Simulation summary

- GdHg₃ (P6₃/mmc, #194): r²SCAN width of the hyperbolic frequency range 0.00 eV, average interband ε₂ between 800 and 2500 nm 49
- Ca₅MgPd₆ (Immm, #71): r²SCAN width of the hyperbolic frequency range 0.00 eV, average interband ε₂ between 800 and 2500 nm 38
- La3Rh2Zn9 (Immm): r²SCAN width of the hyperbolic frequency range 0.00 eV, average interband ε₂ between 800 and 2500 nm 52
- Sr₂Au₄Ge₃Si (P4̄m2, #115): r²SCAN width of the hyperbolic frequency range 0.00 eV, average interband ε₂ between 800 and 2500 nm 30
- Th3Pd4 (R-3): r²SCAN width of the hyperbolic frequency range 0.00 eV, average interband ε₂ between 800 and 2500 nm 49
- DyNi₄P₂ (P4₂/mnm, #136): r²SCAN width of the hyperbolic frequency range 0.00 eV, average interband ε₂ between 800 and 2500 nm 40
- Ca₂IrZn₃Ga₄ (P4̄m2, #115): r²SCAN width of the hyperbolic frequency range 0.00 eV, average interband ε₂ between 800 and 2500 nm 37
- SrNi₂IrGa₄ (R3̄m, #166): r²SCAN width of the hyperbolic frequency range 0.00 eV, average interband ε₂ between 800 and 2500 nm 23